Computed values

compound & symmetry & system & method & remark & result \\
\hline
triclinic AlIn$_{5}$As$_{4}$Sb$_{2}$ & P1, no. 1 & Bi-on-Sb substitution (Bi$_\text{Sb}$) (next to 1 Al and 3 In), 1 in 4 & r²SCAN+SOC & doubtful: it includes the strain energy of another functional's geometry & substitution energy 0.55 eV \\
monoclinic NbTaSnO$_{6}$ & Cm, no. 8 & - & HSE06 & - & calculated band gap 3.34 eV \\
trigonal AgPt$_{2}$S$_{3}$ & P-3m1, no. 164 & - & TPSS & doubtful & mean electron effective mass 0.15 m_e \\
rhombohedral LuOH & R-3m, no. 166 & - & r2SCAN & - & hole mass (harmonic mean over directions) 0.825 m_e \\
tetragonal GaAlAg$_{4}$Y$_{6}$ & I4/mmm, no. 139 & - & r2SCAN & - & calculated band gap 0.00 eV \\
Ga6P5Sb & Cm & (010) surface, 5.9 Å film & PBEsol & - & calculated band gap 0.00 eV \\
CaIrNiP2 & I-4m2 & (100) surface, 9.9 Å film & HSE06 & - & calculated band gap 0.00 eV \\
tetragonal Ga$_{2}$Cu$_{4}$MnTi & P4/mmm, no. 123 & Ag-on-Ti substitution (Ag$_\text{Ti}$), 1 in 4 & PBEsol & - & density of states within about 0.4 eV of the Fermi level 0.429 states/eV per atom; spin polarisation near the Fermi level 1.81 %; net spin moment of the cell 14.81 μB; largest spin moment on one atom 3.490 μB \\
rhombohedral TaFeMn$_{2}$O$_{6}$ & R3, no. 146 & Ag-on-Mn substitution (Ag$_\text{Mn}$) (site 1 of 2), 1 in 8 & PBEsol & - & net spin moment of the cell 16 μB; largest spin moment on one atom 4.018 μB \\
monoclinic InSbS$_{3}$ & C2/m, no. 12 & ultrathin sheet, 1 layer & HSE06+BSE & - & binding energy of the lowest direct exciton 0.582 eV; energy of the lowest bright exciton 1.660 eV \\
monoclinic PtSn$_{2}$Se$_{2}$S$_{4}$ & Cm, no. 8 & - & r²SCAN+D3(BJ) & - & calculated band gap 1.08 eV \\
orthorhombic SnNi$_{2}$Ce$_{2}$ & Immm, no. 71 & - & LDA & doubtful: it includes the strain energy of another functional's geometry & formation energy -0.46 eV/atom \\
rutile SnO2 & P42/mnm & As substituting for O, 1 in 16 & LDA & doubtful: the k-mesh, or the interpolation on it, may be too coarse & net spin moment of the cell 0.926 μB \\
tetragonal Al$_{2}$AgCo & I-4m2, no. 119 & (100) slab, 11.0 Å film & HSE06 & - & density of states within about 0.2 eV of the Fermi level 0.196 states/eV per atom \\
cubic Zn$_{2}$AuTi & Fm-3m, no. 225 & - & PET-OMAD-S (machine-learned potential) & - & volume 14.7 Å³/atom \\
beta-molybdenum diboride & R-3m, no. 166 & Mg-on-Mo substitution (Mg$_\text{Mo}$), 1 in 8 & OFR2 & - & density of states within about 0.4 eV of the Fermi level 0.234 states/eV per atom \\